Simulation summary

BiSbS3 (Pnma)
functional: r²SCAN+rVV10 shifted to the HSE06 gap
refractive index at long wavelengths: 3.28
electronic permittivity: 10.7
refractive index at 589 nm: 4.02
birefringence at long wavelengths: 0.297
birefringence at 589 nm: 0.429
onset of direct absorption at 1 per μm: 2.06 eV

VCrRu (P4/nmm)
functional: r²SCAN
largest spin moment within a sphere: 2.00 μB

BaSrZrO4 (I4mm)
functional: r²SCAN
energy above hull: 48 meV/atom
cohesive energy: 6.35 eV/atom
density: 5.56 g/cm³

RbBiHgI6 (P312)
functional: r²SCAN+rVV10
energy above hull: 62 meV/atom
cohesive energy: 2.10 eV/atom
density: 5.09 g/cm³
formation energy with spin-orbit coupling: -0.627 eV/atom